First-principles data

compound; space group; theory; remark; energy of mixing from Y2CSe and La2CSe in the R-3m structure [meV/atom]
La₅YC₃Se₃; Cm, No. 8; r²SCAN+SOC; doubtful: it includes the strain energy of another functional's geometry; 14.15